Substitutional zirconium on the titanium site (ZrTi) in NiSi2Ti (P4/mmm) (with 25% zirconium) was studied in DFT (PBEsol), where its unit-cell edge length a equals 3.809 Å, its cell length c equals 3.555 Å, its mean dopant-site bond length (CN = 12) equals 2.702 Å and its per-atom volume change ΔV/V0 equals 3.764 %.
MoS4W (P-6m2) (ε_biaxial = -1%, strain plane (0001)) was studied in PBE+D3(BJ), where its unit-cell edge length a equals 3.119 Å and its cell length c equals 12.14 Å.
A thin (10-10)-oriented layer of CrPtSb2 (~7 Å thick) was studied in DFT (PBEsol), where its unit-cell edge length a equals 4.127 Å, its lattice parameter b equals 5.444 Å, its average nearest-neighbor distance equals 2.680 Å and its vertical distance between the top and bottom atoms equals 5.772 Å.
Al4As3Sb (P-43m) was studied in r2SCAN meta-GGA, where its unit-cell edge length a equals 5.805 Å.
Experimentally, AlP (cubic, F-43m) has a density of 2.4 g/cm³ (300 K). Within DFT (PBE), aluminum phosphide (C2/m) is found to have a unit-cell edge length a of 6.728 Å, a lattice parameter b of 3.886 Å, a cell length c of 6.958 Å, a ρ_calc of 2.235 g/cc, an average nearest-neighbor distance of 2.323 Å and an average distance between P and its 4 nearest neighbours of 2.364 Å.
Within DFT (PBEsol), an isolated sheet of molybdenum disulfide (with +1.2% equibiaxial strain applied in the sheet plane) is found to have a unit-cell edge length a of 3.177 Å and a vertical distance between the top and bottom atoms of 3.094 Å.
Within DFT (PBEsol), substitutional platinum on the nickel site (PtNi) (next to 2 Co, 9 Fe and 3 Ni) in CoFe3Ni2 (P3m1) (with 16.7% platinum) is found to have a unit-cell edge length a of 3.975 Å, a cell length c of 4.900 Å, a mean dopant-site bond length (CN = 14) of 2.635 Å and a per-atom volume change ΔV/V0 of 2.894 %.
Within DFT (PBE), CdSe2Zn (R3m) is found to have a unit-cell edge length a of 4.211 Å and a cell length c of 20.80 Å.
In the lab, K2O (Fm-3m) shows a = 6.449 Å (antifluorite). Within r2SCAN meta-GGA, antifluorite potassium oxide is found to have a unit-cell edge length a of 6.364 Å.
Within DFT (PBE), substitutional lead on the aluminum site (PbAl) in aluminum antimonide (Cmc21) (1-in-16 doping, with +1.2% equibiaxial strain parallel to (11-20)) is found to have a unit-cell edge length a of 4.412 Å, a lattice parameter b of 7.702 Å, a cell length c of 7.320 Å, a mean dopant-site bond length (CN = 4) of 2.991 Å and a per-atom volume change ΔV/V0 of 1.106 %.
Within DFT (PBE), Ge substituting for Al (site 2 of 2) in InGaAl2N4 (Pm) (1 in 8) is found to have a unit-cell edge length a of 5.346 Å, a lattice parameter b of 3.256 Å, a cell length c of 5.682 Å, a mean dopant-site bond length (CN = 4) of 1.950 Å and a per-atom volume change ΔV/V0 of 1.460 %.
Substitutional hafnium on the titanium site (HfTi) in titanium dioxide (I4/m) (1 in every 12 substituted) was studied in DFT (PBEsol), where its unit-cell edge length a equals 8.720 Å, its cell length c equals 3.784 Å, its mean dopant-site bond length (CN = 4) equals 1.981 Å and its per-atom volume change ΔV/V0 equals 1.908 %.
Substitutional boron on the nitrogen site (B(N)) (site 2 of 4) in CN4Nb3V2 (Amm2) (with 25% boron) was studied in r2SCAN meta-GGA, where its unit-cell edge length a equals 2.773 Å, its lattice parameter b equals 2.913 Å, its cell length c equals 26.05 Å, its mean dopant-site bond length (CN = 6) equals 2.356 Å and its per-atom volume change ΔV/V0 equals 4.244 %.
Nb3P4Ta (Cm) was studied in DFT (PBEsol), where its unit-cell edge length a equals 11.79 Å, its lattice parameter b equals 3.320 Å, its cell length c equals 6.624 Å and its conventional-cell β equals 106.3 deg.
Substitutional nickel on the cobalt site (NiCo) (next to 2 Co, 2 Fe and 8 Pt) in CoFePt2 (Cmmm) (with 25% nickel) was studied in DFT (PBEsol), where its unit-cell edge length a equals 5.361 Å, its lattice parameter b equals 29.39 Å, its cell length c equals 2.680 Å, its mean dopant-site bond length (CN = 12) equals 2.650 Å and its per-atom volume change ΔV/V0 equals -0.143 %.
Within DFT (PBEsol), Ge3N8Si2Sn (Pm) is found to have a unit-cell edge length a of 7.909 Å, a lattice parameter b of 3.075 Å and a cell length c of 8.065 Å.